According to DFT-LDA, Cd6Se5Te (space group Cm) (biaxially strained by +1.6% in the (100) plane, cell otherwise fixed) (remark: doubtful: the gap is so narrow that the bands may be inverted) has an electron effective mass of 0.04 m_e.
At the r²SCAN+rVV10 level, Cd2SnSiN4 (space group Pc) (+3% shear deformation between [010] and [001]) shows a hole conductivity effective mass (directional harmonic mean) of 0.507 m_e.
At the DFT (PBEsol) level, Hf2ZrTi3N6 (space group Cm) shows an average volume per atom of 10.5 Å³/atom.
At the WC level, a sheet of In2Te3 (+0.75% biaxial strain in its plane) shows an electronic density of states near the Fermi level (within about 0.2 eV) of 0.396 states/eV per atom.
At the DFT (PBEsol) level, CeLaFe2Pb2 (space group P4mm) (remark: doubtful) shows an electronic density of states near the Fermi level (within about 0.2 eV) of 1.861 states/eV per atom, a spin polarization around the Fermi energy of -49.61 % and a maximum local spin moment of 1.926 μ_B.
According to DFT (PBE), CoNi3Si8 (space group C2/m) (ε_[010] = +2%, uniaxial) has an electronic density of states near the Fermi level (within about 0.4 eV) of 0.224 states/eV per atom, an E_strain of 2.960 meV/atom and an applied uniaxial stress (σ > 0 for tension) of 3.603 GPa.
According to PET-MAD-S 1.6 (machine-learned potential), beta-MoGe2 (space group I4/mmm) (-1% biaxial strain in the (001) plane) (remark: without LO-TO splitting) has a highest Γ-point phonon frequency of 252 cm-1.
In the lab, unstrained ZnGeN2 (orthorhombic, Pna21) shows a band gap of 3.3 eV. At the DFT (PBEsol) level, orthorhombic ZnGeN2 (space group Pna21) (-1.5% biaxial strain in the (001) plane) shows a computed Eg (direct) of 1.812 eV.